DFT results

1. InAs(110) grown on CaCrO4(101): r²SCAN+rVV10 work of separation (WoS) 0.335 J/m2, shortest nearest-neighbor distance across the interface 2.32 angstrom, interfacial dipole 1.18 eV